Simulation summary

We ran optB86b-vdW on Hg2Zn3S4Se in R3m (remark: doubtful: it includes the strain energy of another functional's geometry) and found that its enthalpy of formation is -0.54 eV/atom.